First-principles data

Crystal  Symmetry  System  Functional  Remark  Result
Ga2Al2N3As  P3m1, No. 156  (0001)-plane biaxial strain: +2%  DFT (r2SCAN)  -  lattice constant a 3.384 angstrom; c 10.96 angstrom; mass per unit volume 4.743 g/cm3; average distance from each atom to its closest neighbor 1.998 angstrom; minimum distance from As to its nearest neighbors 2.296 angstrom; first-shell As bond distance (max.) 2.477 angstrom
Ge4SnSSe4  R3m, No. 160  [1-100] axis strained uniaxially by +0.75%  hybrid DFT (HSE06)  -  calculated lowest direct bandgap 0.649 eV; elastic strain energy 0.248 meV/atom; σ (uniaxial, tension positive) 0.439 GPa
Ga7As6N  I-4m2, No. 119  -  rev-vdW-DF2  doubtful: the gap is so narrow that the bands may be crossed or inverted  calculated lowest direct bandgap 0.061 eV
CsRbAlInO4  P2/m, No. 10  -  DFT (PBEsol)  -  softest optical mode frequency at q = 0 (negative if unstable) 39.87 cm^-1; average ε∞ 4.178; directionally averaged long-wavelength refractive index 2.044
Cd2MgZn3S6  P1, No. 1  -  DFT (PBEsol)  -  atomic volume 21 Å³ per atom
H4GeNCl3  R3, No. 146  -  PBEsol+D3(BJ)  -  atomic volume 17 Å³ per atom
Li5PS  P4/mmm, No. 123  [001] axis strained uniaxially by -0.8%  PET-MAD-S 1.6+D3(BJ) (machine-learned potential)  -  atomic volume 14 Å³ per atom
Sr3CaPb2Sn2O12  P1  -  hybrid DFT (HSE06)  -  largest normal-mode wavenumber at the simulation cell's Brillouin-zone center 693.5 cm^-1; mixing energy relative to Sr2PbSnO6 and Ca2PbSnO6 in the P21/c structure 6.019 meV/atom